{"compound": "the gas-phase ligand exchange IrH(CO)4 + Zn(C2H5)2 → Ir(C2H5)(CO)4 + ZnH(C2H5)", "method": "PBE0-D3(BJ)//ωB97X-D3(BJ)", "remark": "not checked against measurements", "ΔrH(298 K) [kJ mol⁻¹]": 44.3}